First-principles data

Fe5Si(10-10) (space group P-3m1, no. 164) (film 10.2 angstroms in thickness) was studied in EV93, where its work function equals 3.68 eV.
Within HSE06 hybrid DFT, a neutral Te vacancy (V_Te) (site 1 of 6) in Mg2Cd5STe6 (space group Cm, no. 8) (28-atom supercell, referenced to the pure elements) (remark: doubtful: it includes the strain energy of another functional's geometry) is found to have a formation energy of 3.01 eV.
Within PET-MAD-S 1.6 (machine-learned potential), a neutral P vacancy (V_P) in BaPtP2 (space group P2/m, no. 10) (32-atom supercell, referenced to the pure elements) is found to have a formation energy of 1.96 eV.
Within mBEEF, MgCu2Zn4(0001) (space group R-3m, no. 166) (film 6.2 angstroms in thickness) (remark: doubtful: it includes the strain energy of another functional's geometry) is found to have a surface energy of 1.01 J/m².
Ti2Rh4Ni2B(101) (space group I4/mmm, no. 139) (film 8.8 angstroms in thickness) was studied in r2SCAN+rVV10, where its surface energy equals 2.70 J/m².
A (10-10) film of CoSn (about 10 Å thick, with silicon in place of the outermost tin) was studied in vdW-DF-C09, where its density of states within about 0.2 eV of the Fermi level equals 0.969 states/eV per atom, its spin polarisation near the Fermi level equals -32.19 % and its largest spin moment on one atom equals 0.375 μB.
Within r2SCAN meta-GGA, a neutral Y antisite on the In site (Y_In) in Y3Pd2In3 (space group P31m, no. 157) (24-atom supercell) is found to have a density of states within about 0.4 eV of the Fermi level of 0.550 states/eV per atom.
Within GGA-PBEsol, CrMoCN (space group P3m1, no. 156) is found to have a density of states within about 0.2 eV of the Fermi level of 0.485 states/eV per atom and a mean Fermi velocity of 4.193 10⁵ m/s.